Calculated properties

When a parallel bilayer of HfS2 on H-MoTe2 midway between AbA BcA and AbA CaB stacking (stacking sequence read from the bottom up, capital letters denote anions, lattice-matched by strain) is calculated with HSE06-D3(BJ) on r2SCAN+rVV10 geometries (remark: not checked against measurements), the electrostatic potential difference (vacuum above minus vacuum below) is -34.8 mV.

We ran LAK ΔSCF on r2SCAN geometries on an In atom (neighbours O at 2.05, 2.15, 2.16, 2.21, 2.22 and 2.25 Å; nearest metal Ga at 3.01 Å) in InGaZnO$_4$ quenched into the amorphous state at 3 K ps⁻¹ (defect-free, melt-quenched sample 4) (remark: not checked against measurements; a learned potential made the glass) and found that its In 3d chemical shift in binding energy, referenced to the average of all In sites in the defect-free film is -0.07 eV.

We ran r2SCAN+rVV10 on a short-circuited TiN(111)/Hf$_{0.5}$Zr$_{0.5}$O$_2$(001)/TiN(111) capacitor with a polar Pca2_1 film and Ti-terminated electrodes (4 cation planes thick, ordered alloy, rock-salt TiN strained to fit the film, abrupt single-domain model, polarization counted from cubic fluorite, polarity named as it started, at the interface that the polarization points away from) (remark: not checked against measurements; the film didn't stay uniform, so its phase and any polarization are only the starting ones; the film reconstructed here) and found that its N$_{contacts}$/A for O(film)–Ti(electrode) is 22.7 per nm², its shortest distance from a film oxygen atom to an electrode titanium atom is 2.07 Å, its average O(film)–Ti(electrode) contact distance is 2.16 Å, its N$_{contacts}$/A for Zr(film)–Ti(electrode) is 13.9 per nm², its shortest distance from a film zirconium atom to an electrode titanium atom is 2.85 Å and its average Zr(film)–Ti(electrode) contact distance is 3.45 Å.

We ran scalar-relativistic r2SCAN on an isolated pair of neutral K and Ti atoms (lowest electronic state found, positive if the Ti end is positive) and found that its dipole moment with the atoms 1.1 Å apart is 0.63 D, its dipole moment with the atoms 1.2 Å apart is 0.55 D, its dipole moment with the atoms 1.3 Å apart is 0.13 D, its dipole moment with the atoms 1.4 Å apart is -0.44 D, its dipole moment with the atoms 1.5 Å apart is -1.07 D and its dipole moment with the atoms 1.6 Å apart is -1.70 D.